Computed values

## Co₃Ni in P6̄m2
WC results
net magnetization: 1.4 μB/atom

## Sr2FeMoO6 in I4/m
mBEEF results
net magnetization: 0.4 μB/atom
measured: saturation moment per atom 0.3 μB (magnetization)